Simulation summary

ordinary-density a-SiO2 constructed with a bond-switching algorithm, reaction Si-O + NH3 → Si-NH2 + H-O of one molecule with one Si-O bond, mean over 3 typical bonds by PBE0-D3(BJ) on r²SCAN+rVV10 geometries (remark: barely checked against measurements; the glass is a bond-switching model; probably about 0.2 eV too low, to judge by coupled cluster on molecules; at some sites the attacked bond doesn't fully break; at some sites it includes the molecule's move from another atom, where it may react more easily) => reaction barrier measured from the molecule's most stable state beside the bond 2.05 eV
Cl-covered Si(111), reaction GeH4(g) + Cl* → H* + GeH3Cl(g) (exchange with a surface group; the two bonds swap partners) at a surface Si atom, 1.15 nm² cell by HSE06-D3(BJ)//r²SCAN+rVV10 (remark: not checked against measurements) => E_a (relative to the adsorbed state) 2.13 eV, energy of the transition state above the separated reactants 1.94 eV, reverse reaction barrier relative to the adsorbed product state 2.03 eV, overall kinetic barrier for reaction and desorption (largest cumulative climb between any state and a later one) 2.13 eV